Crystal & Case & Functional & Rh 3d5/2 core-level binding energy relative to E$_F$ (calibrated against one experimental peak) [eV] & Rh 3d5/2 relative binding energy (substrate line set to zero) [eV] \\
\hline
bare Rh(111) surface & surface Rh atom (bonded to 9 Rh, and to N of the adsorbate; 0.1 Å above the adsorbate-free surface's top heavy atom; one of 3 alike) beside intact adsorbed NH, surface concentration Γ = 1.01 nm⁻² & PBEsol ΔSCF on r2SCAN+rVV10 geometries & 307.11 & -0.11 \\